Calculated properties

Q: What does r²SCAN+rVV10 give for polar orthorhombic (Pca21) Hf0.5Zr0.5O2 with Ti on 12.5% of the cation sites ((111) film at +2% biaxial strain, one quasi-random Hf14Zr14Ti4O64 cell)?
A: The effective coordination number of Ti is 5.5, the mean bond length of Ti is 1.980 Å, the effective coordination number of Hf is 6.5, the mean bond length of Hf is 2.127 Å, the effective coordination number of Zr is 6.4 and the mean bond length of Zr is 2.139 Å.